r²SCAN run on Rb2SiF6 in Fm-3m, cubic finished: ρ = 3.50 g/cm3, signed distance to the hull of all other phases (positive above) = -85 meV/atom, cohesive energy = 4.69 eV atom⁻¹ [experiment: density = 3.332 g/cm³ (293 K)]